Task: estimate the r²SCAN ΔSCF on r²SCAN+rVV10 geometries result for a C atom (in C13H17Hf; bonded to 3 H and C; one of 2 alike) of the adsorbed product of the step O-H* + Hf(MeCp)2Me(OMe) → O-Hf(MeCp)2Me* + MeOH on OH-terminated α-cristobalite SiO2(101) bearing 4.9 single Si–OH groups per square nanometer (areal coverage of 0.61 per square nanometer) (remark: not checked against measurements; the product may have lower forms).
Answer: core-level C 1s binding-energy shift (relative to C bonded to 3 H and C in gaseous Hf(MeCp)2Me(OMe)) -0.27 eV, initial-state part of the C 1s shift (relative to C bonded to 3 H and C in gaseous Hf(MeCp)2Me(OMe)) 0.45 eV and final-state (screening) part of the C 1s shift (relative to C bonded to 3 H and C in gaseous Hf(MeCp)2Me(OMe)) -0.72 eV